DFT results

- Cd2HgSSeTe (C2): optB88-vdW (remark: doubtful: it includes the strain energy of another functional's geometry) energy of mixing from Cd3SSeTe and Hg3SSeTe in the Imm2 structure -5.716 meV/atom